DFT results

[rev-vdW-DF2] Ge(100)-(2×1), with one H on each dimer atom, band of the rock of CH3 bonded to N (mixed with the antisymmetric deformation of CH3 bonded to N; the highest in wavenumber of 3 such; 3 modes per cell) at the reacting site after the step Ge-H* + Hf(NMe2)4 → Ge-Hf(NMe2)3* + HNMe2, 1.3 nm² cell (remark: not checked against measurements; the product may have lower forms): infrared intensity per cell for polarization perpendicular to the surface = 13 km/mol
[PBEsol] hydroxylated α-cristobalite SiO2(101) (single silanols, 4.9 OH/nm²), band of the O-H stretch of hydrogen-bonded OH bonded to Si (the higher in wavenumber of 2 such; one mode per cell) at the reacting site after the step Hf-O-H* + AlMe3 → Hf-O-AlMe2* + CH4 (earlier: HfCl4 binds at O-H and loses Cl as HCl, then H2O replaces the grafted group's Cl with OH, releasing HCl (three times)), computational cell 1.6 nm² in area (remark: not checked against measurements; the product may have lower forms): infrared intensity per cell for polarization perpendicular to the surface = 130 km/mol
[r2SCAN+rVV10] clean Ir(111) surface, band of the Hf-Cl stretch of Cl bonded to Hf and Ir (one mode per cell) at the reacting site after the step HfCl4 → HfCl3* + Cl*, computational cell 1.0 nm² in area (remark: not checked against measurements; the product may have lower forms): infrared intensity per cell for polarization perpendicular to the surface = 0.6 km/mol
[r2SCAN+rVV10] amorphous InGaZnO4 surface carrying 6.9 × 10¹⁴ OH/cm², band of the O-H stretch of hydrogen-bonded OH bonded to Ga and In (one mode per cell) at the reacting site after the step O-SiH3* + H2O → O-SiH2(OH)* + H2 (earlier: SiH3(NiPr2) binds at O-H and loses NiPr2 as HNiPr2), computational cell 1.2 nm² in area (remark: not checked against measurements; one small patch, and a learned potential made the glass; the product may have lower forms): infrared intensity per cell for polarization perpendicular to the surface = 14 km/mol
[PBEsol] AlN(10-10), with one OH on each top Al and one H on each top N, band of the bend of NH bonded to three Al (mixed with the bend of OH bonded to Al and Mo; the 2nd highest in wavenumber of 3 such; 2 modes per cell) at the reacting site after the step O-H* + MoO2Cl2 → O-MoO2Cl* + HCl, 0.9 nm² cell (remark: not checked against measurements; the product may have lower forms; rough, from few k-points): integrated IR absorption intensity per cell, summed over both in-plane polarisations = 490 km/mol
[rev-vdW-DF2] zinc-blende ZnS(110) with 1 ML of H2S (one per surface Zn), one-third dissociated into SH and H, band of the torsion of SH bonded to Zn (mixed with the torsion of SH2 bonded to Zn; one mode per cell) at the reacting site before the step S-H* + HfCl4 → S-HfCl3* + HCl, computational cell 1.2 nm² in area (remark: not checked against measurements; less sure, as it couples to atoms that were held): infrared intensity per cell for polarization perpendicular to the surface = 0.1 km/mol
[PBEsol] clean Ru(0001) surface, band of the symmetric Co-C stretch of CH bonded to two C and Co (one mode per cell) at the reacting site after the step CoCp(CO)2 → Co(C5H5)(CO)* + CO*, computational cell 1.0 nm² in area (remark: not checked against measurements; the product may have lower forms): infrared intensity per cell for polarization perpendicular to the surface = 2.2 km/mol
[r2SCAN+rVV10] otherwise H-saturated Si(110) surface, band of the Si-H stretch of SiH bonded to three Si (2 modes per cell) beside the reacting site before the step Ga(CH3)3(g) → Ga(CH3)2* + CH3* (at two bonded surface atoms (bare Si and bare Si)), computational cell 1.3 nm² in area (remark: not checked against measurements): infrared intensity per cell for polarization perpendicular to the surface = 16 km/mol
[r2SCAN+rVV10] β-Si3N4(0001) with NH2 and NH coverages of 6.0 and 6.0 nm⁻², band of the antisymmetric C-H stretch of CH2 bonded to C and N (mixed with the C-H stretch of CH3 bonded to N; one mode per cell) at the reacting site before the step N-Hf(NH2)(NEtMe)2* + NH3 → N-Hf(NH2)2(NEtMe)* + HNEtMe (earlier: Hf(NEtMe)4 binds at N-H and loses NEtMe as HNEtMe, then NH3 replaces the grafted group's NEtMe with NH2, releasing HNEtMe), computational cell 1.5 nm² in area (remark: not checked against measurements): infrared intensity per cell for polarization perpendicular to the surface = 9.2 km/mol
[PBEsol] clean Mo(110) surface, band of the symmetric N-C stretch of CH3 bonded to N (one mode per cell) at the reacting site before the step NMe2* + H* → HNMe2 (earlier: HNMe2 dissociates at a bond to H), computational cell 1.1 nm² in area (remark: not checked against measurements): infrared intensity per cell for polarization perpendicular to the surface = 6.5 km/mol
[r2SCAN+rVV10] clean Co(0001) surface, band of the Co-Mo stretch of Mo bonded to two Cl, four Co and O (mixed with the motion of the slab's own bonds; symmetric Co-O stretch of O bonded to two Co and Mo; one mode per cell) at the reacting site after the step MoO2Cl2 → MoOCl2* + O*, computational cell 0.8 nm² in area (remark: not checked against measurements; the product may have lower forms; less sure, as it couples to atoms that were held): infrared intensity per cell for polarization perpendicular to the surface = 0.0 km/mol
[rev-vdW-DF2] (-111) facet of monoclinic HfO2 hydroxylated to 2.3 terminal and 2.3 bridging OH sites per nm², band of the bend of CH bonded to two C and Ru (the 5th highest in wavenumber of 6 such; 2 modes per cell) at the reacting site after the step O-H* + RuCp2 → O-Ru(C5H5)* + CpH, computational cell 1.3 nm² in area (remark: not checked against measurements; the product may have lower forms): infrared intensity per cell for polarization perpendicular to the surface = 1.8 km/mol
[rev-vdW-DF2] hydroxylated α-Al2O3(0001) slab bearing 15.3 bridging OH per square nanometer of surface, band of the C-C stretch of CH2 bonded to C and Si (mixed with the C-C stretch of CH3 bonded to C; rock of CH3 bonded to C; the lower in wavenumber of 2 such; one mode per cell) at the reacting site after the step O-H* + Si(nPr)Cl3 → O-Si(nPr)Cl2* + HCl, computational cell 1.4 nm² in area (remark: not checked against measurements; the product may have lower forms): infrared intensity per cell for polarization perpendicular to the surface = 20 km/mol
[rev-vdW-DF2] clean Si0.25Ge0.75(001)-2×1, band of the Si-Si stretch of SiH3 bonded to Si (mixed with the motion of the slab's own bonds; one mode per cell) at the reacting site after the step SiH4(g) → SiH3* + H* (at the two atoms of one dimer (bare Si and bare Si)), 2.5 nm² cell (remark: not checked against measurements; the product may have lower forms): infrared intensity per cell for polarization perpendicular to the surface = 0.2 km/mol
[r2SCAN+rVV10] bare Cu(111), band of the symmetric Cu-O stretch of O bonded to three Cu and Ru (2 modes per cell) at the reacting site after the step RuO4 → RuO3* + O*, 0.9 nm² cell (remark: not checked against measurements; the product may have lower forms): infrared intensity per cell for polarization perpendicular to the surface = 1.8 km/mol
[PBEsol] (NH2 + H)/GaN(10-10) at full coverage (one NH2 atop each surface Ga, one H atop each surface N), band of the wag of NH2 bonded to Ga (one mode per cell) at the reacting site after the step N-H* + SiMe3(NMe2) → N-SiMe3* + HNMe2, computational cell 1.0 nm² in area (remark: not checked against measurements; another conformer than in r2SCAN+rVV10; the product may have lower forms): infrared intensity per cell for polarization perpendicular to the surface = 2.0 km/mol